We ran r2SCAN on an excess argon atom in a-TiN (in one cell, at the most stable site, with nearby atoms Ti 2.44, Ti 2.61, Ti 2.64, N 2.69 Å away) (remark: a most stable site has a host atom moved to another place, and a lower one may have been missed; a learned potential made the glass) and found that its wavenumber of the lowest of three localised argon modes in a rigid host is 140 1/cm, its rigid-host ν_vib(Ar) for the middle of the three modes is 215 1/cm and its ω_max of the three Ar vibrational modes in the frozen-host approximation is 291 1/cm.